DFT results

the reaction AlI3* → AlI2* + I* on Al/Rh-terminated RhAl(110) precovered with 3.0 PF3 per nm² (1.01 nm² cell) was studied in r²SCAN+rVV10//rev-vdW-DF2 (remark: the same calculation in rev-vdW-DF2 missed its lab check on clean surfaces' barriers; the layer rearranges into a higher form than its reference, and a lower one may exist; no saddle, as the path falls straight to the products), where its E_max of the proposed path vs. gas-phase reactant equals -2.95 eV.

the reaction Rh(CH2CHCHCH2)(Cp)* → Rh(Cp)* + CH2CHCHCH2* on Rh(111) precovered with 12.7 H per nm² (1.57 nm² surface supercell) was studied in rev-vdW-DF2 (remark: this method missed its lab check on clean surfaces' barriers; no saddle was found on the path), where its E_max of the proposed path vs. gas-phase reactant equals -0.31 eV.

the surface reaction MoF5* → MoF4* + F* on silicon-terminated tetragonal MoSi2(112) precovered with 3.2 N(CH3)2/nm² (1.24 nm² surface supercell) was studied in rev-vdW-DF2 (remark: this method missed its lab check on clean surfaces' barriers; no saddle, as the path falls straight to the products; further bonds break past the saddle), where its E_max of the proposed path vs. gas-phase reactant equals -2.53 eV.

the reaction AlH3(N(CH3)3)* → AlH3* + N(CH3)3* on Al/Sc-terminated Al3Sc(111) precovered with 3.0 (Cp) per nm² (2.03 nm² cell) was studied in r²SCAN+rVV10//rev-vdW-DF2 (remark: the same calculation in rev-vdW-DF2 missed its lab check on clean surfaces' barriers; may include a further rebuilding of the surface; no saddle was found on the path), where its E_max of the proposed path vs. gas-phase reactant equals -0.59 eV.